Computed values

1. H-type La2Si2O7 (P-1), -0.75% uniaxial strain along [010]: DFT-r2SCAN static permittivity 13.9